{"formula": "In2Ga3N5", "sg": "C2", "xc": "DFT-PBEsol", "average volume per atom [Å3/atom]": 12.9}
{"formula": "SbGaAs2", "sg": "P-4m2", "xc": "DFT-r2SCAN", "average volume per atom [Å3/atom]": 27.9}